Pd2InAl (#225) by TPSS (remark: doubtful) -> mean Fermi velocity 10.84 10⁵ m/s
AgAl3 (Pmmm) by BEEF-vdW (remark: doubtful) -> mean Fermi velocity 11.38 10⁵ m/s
CuP (Cmcm), on the lattice of RuP by GGA-PBEsol (remark: doubtful) -> mean Fermi velocity 6.922 10⁵ m/s
CdZn2Ga (P4/mmm), on the lattice of AuZn2Ga by HISS (remark: doubtful) -> mean Fermi velocity 14.61 10⁵ m/s
ZrIr2Li (P4/mmm) by GGA-PBEsol (remark: doubtful) -> mean Fermi velocity 4.972 10⁵ m/s
Ag2ZnSn (#65) by BEEF-vdW (remark: doubtful) -> mean Fermi velocity 9.916 10⁵ m/s
ScZr2Al (#123) by DFT-LDA (remark: doubtful) -> mean Fermi velocity 2.245 10⁵ m/s
hcp Ni (#194) by DFT-LDA (remark: doubtful) -> mean Fermi velocity 2.028 10⁵ m/s